DFT results

According to HSE06+D3, triclinic C4H5N3O2 in P1, #1 (+3% uniaxial deformation along [100], cell otherwise fixed) has an average nearest-neighbor distance of 1.170 Å, a smallest first-neighbour distance of nitrogen of 1.227 Å and a distance from nitrogen to the furthest atom in its first coordination sphere of 1.451 Å.